{"compound": "Zn₂ScPd₂", "space_group": "C2/m", "system": "in the unit cell of Mg₂ScPd₂", "method": "r2SCAN", "mean distance to the nearest neighbour [Å]": 2.749, "mean distance from the Zn site to its 14 nearest neighbours [Å]": 3.050}
{"compound": "Al4PAsSb2", "space_group": "Amm2", "method": "TM", "hole mass (harmonic mean over directions) [m_e]": 0.247}